We ran PBEsol on an ordered alloy with B on 1 of 16 Si sites in Si in Fd-3m (neutral Si15B cell of symmetry F-43m, in shear on (111) along [11-2], other stresses relaxed) and found that its true shear stress (at 1.4% shear strain) is 0.63 GPa, its true shear stress (at 3.5% shear strain) is 1.52 GPa, its true shear stress (at 7% shear strain) is 2.99 GPa, its true shear stress (at 10.5% shear strain) is 4.34 GPa, its true shear stress (at 14% shear strain) is 5.45 GPa and its true shear stress (at 17.5% shear strain) is 6.26 GPa.
We ran RPBE//rev-vdW-DF2 on the reaction Rh(C2H4)(Cp)* → Rh(Cp)* + C2H4* on Rh(111) (remark: this method puts whole depositions too far uphill) and found that its reaction energy (each species adsorbed separately) is -0.80 eV.
When tricarbonyl(2,3-dimethylbutadiene)ruthenium adsorbed on a full inhibitor layer of bis(dimethylamino)dimethylsilane (bound by SiMe2(NMe2)2 → SiC6H17N2* + ½ H2; 1.9 per nm²) on bare Ru(0001) slab (1.57 nm² supercell) is calculated with optB88-vdW//r2SCAN+rVV10 (remark: not checked against measurements), the molecular adsorption energy (negative if bound) is -0.69 eV.
When a surface Mo atom (bonded to H and 10 Mo, and to C and Ru of the adsorbate; 0.1 Å above the adsorbate-free surface's top heavy atom) beside intact adsorbed (2,4-dimethylpentadienyl)(ethylcyclopentadienyl)ruthenium on bare Mo(110) (coverage 0.89 per nm²) is calculated with r2SCAN on r2SCAN+rVV10 geometries (remark: partly dissociated, with a bond stretched by over 18%), the Bader charge of Mo (ground state) is 0.16 e and the Bader charge of Mo (with the core hole, counting its charge) is -0.28 e.
When the gas-phase oxidative addition Rh(EtCp)(CO) + H2 → RhH2(EtCp)(CO) is calculated with ωB97X-D3(BJ), the Hirshfeld charge on the Rh in the first reactant is 0.21 e, the H-H distance (reacting bond in the second reactant) is 0.76 Å and the H-H Mayer bond order (reacting bond in the second reactant) is 1.00.
We ran a collision-limit estimate on r2SCAN-D4//PBE0-D3(BJ) with Lindemann falloff on the gas-phase reaction cyclo[CH(CH2CH3)CH2CH2CH2CH2] → cyclo[CH(CH2)CH2CH2CH2CH2] + CH3 (remark: not checked against measurements) and found that its log10 of an upper bound on the rate constant in s⁻¹ (300 °C, in 100 Pa of N2) is -11.3.
When the isolated neutral Ba–Ba diatomic system (zero of energy at infinitely separated atoms, lowest electronic state obtained) is calculated with scalar-relativistic Hartree-Fock (remark: not checked against measurements), the interaction energy (2.4 Å apart) is 5.440 eV, the interaction energy (2.6 Å apart) is 3.277 eV, the interaction energy (2.8 Å apart) is 2.032 eV, the interaction energy (3 Å apart) is 1.306 eV and the interaction energy (3.25 Å apart) is 0.792 eV.
We ran rev-vdW-DF2//r2SCAN+rVV10 on initially bare Ir(111), after adsorbing 7.9 F per nm² (0.76 nm² cell) (remark: r2SCAN+rVV10 missed its lab check on level shifts) and found that its work function is 7.65 eV and its change in work function from the unmodified surface is 1.88 eV.
We ran ωB97M-V//PBE0-D3(BJ) on the gas-phase reaction Sn(NEtMe)4 → SnH(NEtMe)3 + MeN=CHMe (remark: not checked against measurements) and found that its activation enthalpy at 298 K (one step) is 219.0 kJ/mol, its Gibbs energy of activation at 298 K and 1 bar (one step) is 221 kJ/mol, its Gibbs energy of activation at 500 K and 1 bar (one step) is 222 kJ/mol and its Gibbs energy of activation at 700 K and 1 bar (one step) is 223 kJ/mol.
We ran LAK on r2SCAN geometries on Si (Fd-3m) with Ga on 0.781% of the Si sites (3.9×10²⁰ cm⁻³) (periodic array of neutral dopants, at the undoped r2SCAN lattice, no spin-orbit coupling) (remark: not checked against measurements) and found that its number of free holes per dopant is 1.
When the third transition state in the aqueous cleavage of the Si-O bond of SiF2-O in the ring SiF2O(SiH2O) (a cluster model of strained SiO2) by HF (3 further explicit waters, etchant at 1 mol/L, associative path; at this point: Si-O breaks) is calculated with ωB97M-V/SMD//B3LYP-D4, the Si-O Wiberg bond order (bond to the leaving group) is 0.24, the intrinsic atomic orbital charge on the central Si is 1.99 e and the intrinsic atomic orbital charge on the leaving O is -0.89 e.
We ran r2SCAN on an O atom (bonded to 2 In, 1 Ga and 1 Zn; 3.08 Å from the defect) at an O vacancy (charge +2; the missing O was bonded to 2 In and 2 Zn; nearest metals Zn at 2.2 Å, In at 2.4 Å, In at 2.4 Å, Ga at 3.0 Å and Zn at 3.5 Å) in amorphous InGaZnO4 (a-InGaZnO4) (remark: not checked against measurements; a learned potential made the glass; includes a lasting rearrangement of the glass; without the cell's charged background, about 0.2 eV higher per unit of positive charge; with the core hole its sign may differ) and found that its initial-state O 1s binding-energy shift (relative to its element's mean in the defect-free film) is 0.35 eV and its initial-state O 1s binding-energy shift (relative to the same atom without the defect) is 0.11 eV.
When a Ta_i center in baddeleyite-type hafnia (charge -1, atom: O with 3 Hf at 2.10 to 2.18 Å and 1 Ta at 2.20 Å, 2.2 Å from the defect) is calculated with HSE06 ΔSCF on r2SCAN geometries (remark: such values missed their lab check), the core-level O 1s binding-energy shift (relative to the same site in the perfect crystal) is 0.16 eV and the core-level O 1s binding-energy shift (relative to the mean over O's sites in the perfect crystal) is -0.10 eV.
When gaseous C2F⁺ (triplet, cation of: fluoroethynyl radical) is calculated with PBE0-D3(BJ)//ωB97X-D3(BJ) (remark: the singlet is spin-contaminated, so the true gap is probably about twice this), the electronic energy of the singlet relative to the triplet is 0.33 eV.
We ran BEEF-vdW on rev-vdW-DF2 geometries on an ordered monolayer of the phosphonic acid C4H11O3P (R-PO(OH)2 → RPO3* + H2, R = butyl) on bare Co(0001) (3.81 molecules per nm², 1 per cell) (remark: this kind of calculation missed its lab check; such changes were mostly too negative) and found that its change in work function on coating is -0.61 eV.
When a Ge_Se center in 2H-molybdenum diselenide (using elemental reference phases for the atomic chemical potentials) is calculated with rev-vdW-DF2 with HSE06 band edges (remark: not checked against measurements), the formation energy with Fermi level in mid gap is 2.44 eV and the most stable charge with Fermi level in mid gap is -1 e.